DFT results

a mean-field microkinetic model on RPBE//rev-vdW-DF2 (worse than guessing on published processes) predicts that a thermal ALD recipe for Rh on Rh(111) that doses dicarbonyl(cyclopentadienyl)rhodium(I), NH3 and H2 in that order (doses: 10 Pa for 2 s then 100 Pa for 10 s then 100 Pa for 10 s, with 5 s purges) (remark: this model missed its lab check; the model has no sink for the precursor's carbon, so any that stays limits growth; self-limited growth, with solid C favoured) has a net number of Rh atoms deposited per unit area per cycle at 300 °C of 0.63 atoms/nm² and a net number of Rh atoms deposited per unit area per cycle at 400 °C of 2.2 atoms/nm².